HSE06 on r2SCAN geometries predicts that a Ga atom (bonded to 4 O; 3.57 Å from the defect) at interstitial H (charge -1; as a hydroxyl; nearest metals In at 2.6 Å, Zn at 2.6 Å, Ga at 2.7 Å, Ga at 2.8 Å and In at 3.0 Å) in InGaZnO4 with an amorphous structure (remark: such values missed their lab check; a learned potential made the glass; metals trap two of the electrons, and in HSE06 such forms are almost never as stable as charge +1; includes a lasting rearrangement of the glass) has a ⁷¹Ga quadrupole coupling C_Q (eQV_zz/h) of -14.0 MHz.
r²SCAN gives a Ga atom (bonded to 4 O; 2.27 Å from the defect) at an O vacancy (charge +2; the missing O was bonded to 3 Ga; nearest metals Ga at 2.3 Å, Ga at 2.3 Å, Ga at 2.6 Å, Ga at 2.8 Å and Ga at 3.5 Å) in amorphous Ga-Zn oxide (Ga:Zn = 5:1) (remark: such values missed their lab check; a learned potential made the glass) a ⁷¹Ga quadrupole coupling C_Q (eQV_zz/h) of 40.0 MHz and an asymmetry ηQ of the quadrupole coupling tensor of 0.20.
HSE06 on r2SCAN geometries gives a Ga atom (bonded to 5 O; 3.46 Å from the defect) at interstitial H (charge -1; as a hydroxyl; nearest metals Zn at 2.3 Å, Ga at 2.4 Å, Ga at 2.4 Å, In at 2.8 Å and In at 3.2 Å) in amorphous 1:3:2 indium-gallium-zinc oxide (remark: such values missed their lab check; a learned potential made the glass; metals trap two of the electrons, and in HSE06 such forms are almost never as stable as charge +1; includes a lasting rearrangement of the glass) a ⁷¹Ga quadrupole coupling C_Q (eQV_zz/h) of 10.1 MHz.
LAK on r2SCAN geometries predicts that a Ga atom (bonded to 5 O at 1.88 to 2.03 Å) in amorphous gallium zinc oxide with an atomic Ga:Zn ratio of 2:1 (defect-free, quenched sample 2) (remark: such values missed their lab check; a learned potential made the glass) has a ⁷¹Ga quadrupole coupling C_Q (eQV_zz/h) of -12.0 MHz.
r²SCAN gives a Ga atom (bonded to 4 O at 1.83 to 1.86 Å) in amorphous 1:1:2 indium-gallium-zinc oxide (defect-free, quenched sample 5) (remark: such values missed their lab check; a learned potential made the glass) a ⁷¹Ga quadrupole coupling C_Q (eQV_zz/h) of 8.0 MHz and an asymmetry ηQ of the quadrupole coupling tensor of 0.85.
LAK on r2SCAN geometries gives a Ga atom (bonded to 4 O at 1.84 to 1.93 Å) in amorphous 2:2:1 indium-gallium-zinc oxide (defect-free, quenched sample 6) (remark: such values missed their lab check; a learned potential made the glass) a ⁷¹Ga quadrupole coupling C_Q (eQV_zz/h) of 12.4 MHz.
LAK on r2SCAN geometries predicts that a Ga atom (bonded to 5 O; 3.04 Å from the defect) at an O vacancy holding two H (charge 0; as two H on metals; the missing O was bonded to 1 In and 2 Ga; nearest metals Ga at 2.1 Å, Ga at 2.4 Å, In at 2.5 Å, Ga at 2.9 Å and Ga at 3.3 Å) in amorphous 1:4:1 indium-gallium-zinc oxide (remark: such values missed their lab check; a learned potential made the glass) has a ⁷¹Ga quadrupole coupling C_Q (eQV_zz/h) of -21.1 MHz.
HSE06 on r2SCAN geometries predicts that a Ga atom (bonded to 5 O; 3.90 Å from the defect) at an O vacancy holding one H (charge -1; as H on metal; the missing O was bonded to 3 Ga; nearest metals Ga at 1.7 Å, Ga at 1.8 Å, Ga at 2.5 Å, Ga at 3.0 Å and Ga at 3.7 Å) in Ga2O3 with an amorphous structure (remark: such values missed their lab check; a learned potential made the glass; metals trap two of the electrons, and in HSE06 such forms are almost never as stable as charge +1) has a ⁷¹Ga quadrupole coupling C_Q (eQV_zz/h) of -11.6 MHz.
LAK on r2SCAN geometries predicts that a Ga atom (bonded to 4 O; 3.29 Å from the defect) at an O vacancy (charge +2; the missing O was bonded to 2 In and 2 Zn; nearest metals Zn at 1.8 Å, Zn at 2.1 Å, In at 2.3 Å, In at 2.7 Å and Ga at 3.3 Å) in amorphous 2:1:1 indium-gallium-zinc oxide (remark: such values missed their lab check; a learned potential made the glass; includes a lasting rearrangement of the glass) has a ⁷¹Ga quadrupole coupling C_Q (eQV_zz/h) of -14.8 MHz.
r2SCAN with semicore states predicts that a Ga atom (bonded to 4 O at 1.86 to 1.88 Å) in amorphous 1:3:6 indium-gallium-zinc oxide (defect-free, quenched sample 4) (remark: such values missed their lab check; a learned potential made the glass) has a ⁷¹Ga quadrupole coupling C_Q (eQV_zz/h) of -9.0 MHz.
r²SCAN predicts that a Ga atom (bonded to 5 O; 3.97 Å from the defect) at an O vacancy (charge 0; the missing O was bonded to 1 In and 2 Ga; nearest metals Ga at 1.7 Å, Ga at 1.7 Å, In at 2.5 Å, In at 2.9 Å and Ga at 3.2 Å) in amorphous In-Ga oxide (In:Ga = 1:1) (remark: such values missed their lab check; a learned potential made the glass) has a ⁷¹Ga quadrupole coupling C_Q (eQV_zz/h) of -22.4 MHz and an asymmetry ηQ of the quadrupole coupling tensor of 0.54.